Formula  Space group  System  Method  Result
Bi2Sr5Te2S6  P-3m1  (0001)-oriented surface, outermost layer Te, subsurface Bi  r2SCAN+rVV10  Te surface-atom displacement along the outward normal, referenced to the slab center 0.01 Å
rankinite (tricalcium disilicate)  -  (10-1)-oriented surface, outermost layer O, subsurface O, Ca and SiO  r²SCAN  O surface-atom displacement along the outward normal, referenced to the slab center 0.04 Å
strontium lanthanum phosphide (Sr3LaP3)  P2_13  (100)-oriented surface, outermost layer half a plane of P, subsurface SrLa  r2SCAN+rVV10  P surface-atom displacement along the outward normal, referenced to the slab center -0.08 Å
GaCuSr2O3S  P4/nmm  (001)-oriented surface, outermost layer O, subsurface Sr  r²SCAN  O surface-atom displacement along the outward normal, referenced to the slab center 0.00 Å
Gd6BiO12  R-3  (21-34) surface, ending in GdO3 over Gd4BiO6  r²SCAN  O surface-atom displacement along the outward normal, referenced to the slab center -0.01 Å; Gd surface-atom displacement along the outward normal, referenced to the slab center -0.20 Å
6H-barium ruthenate  -  (10-10)-oriented surface, outermost layer half a plane of Ba2Ru2, subsurface O  r²SCAN  Ba surface-atom displacement along the outward normal, referenced to the slab center -0.11 Å; Ru surface-atom displacement along the outward normal, referenced to the slab center -0.50 Å
Ti-Al-Bi compound Ti4AlBi2  I4/mcm  (100)-oriented surface, outermost layer half a plane of Bi, subsurface Ti, half a plane of Bi and Ti  r²SCAN  Bi surface-atom displacement along the outward normal, referenced to the slab center -0.11 Å
zirconium triselenide  P2_1/m  (10-1)-oriented surface, outermost layer half a plane of Se, subsurface Zr, half a plane of Se and Se  r2SCAN+rVV10  Se surface-atom displacement along the outward normal, referenced to the slab center -0.03 Å
erbium oxyselenide  P-3m1  (0001)-oriented surface, outermost layer O, subsurface Er  r²SCAN  O surface-atom displacement along the outward normal, referenced to the slab center 0.01 Å
rubidium hexabromotitanate(IV)  Fm-3m  (111)-oriented surface, outermost layer RbBr3, subsurface Ti  r2SCAN+rVV10  Br surface-atom displacement along the outward normal, referenced to the slab center 0.03 Å; Rb surface-atom displacement along the outward normal, referenced to the slab center -0.24 Å
AlZnAsS  R3m  (11-20)-oriented surface, outermost layer AlZnAsS, subsurface AlZnAsS  r²SCAN  Zn surface-atom displacement along the outward normal, referenced to the slab center -0.53 Å; Al surface-atom displacement along the outward normal, referenced to the slab center -0.43 Å; As surface-atom displacement along the outward normal, referenced to the slab center 0.34 Å; S surface-atom displacement along the outward normal, referenced to the slab center -0.08 Å
dimagnesium carbide  Fm-3m  (111)-oriented surface, outermost layer Mg, subsurface C  r²SCAN  Mg surface-atom displacement along the outward normal, referenced to the slab center 0.01 Å
D022 tantalum trialuminide  I4/mmm  (101)-oriented surface, outermost layer half a plane of Al, subsurface Al and Ta  r²SCAN  Al surface-atom displacement along the outward normal, referenced to the slab center -0.13 Å
lanthanum titanium oxide (La5Ti4O15)  P-3c1  (10-10)-oriented surface, outermost layer half a plane of O, subsurface La2TiO2  r²SCAN  O surface-atom displacement along the outward normal, referenced to the slab center 0.33 Å
zirconium molybdenum oxide (ZrMoO5)  C2/c  (100)-oriented surface, outermost layer O, subsurface O and ZrMoO  r²SCAN  O surface-atom displacement along the outward normal, referenced to the slab center -0.10 Å
lead titanium oxide (PbTi2O6)  C2/m  (10-1)-oriented surface, outermost layer O, subsurface O and Ti  r²SCAN  O surface-atom displacement along the outward normal, referenced to the slab center 0.01 Å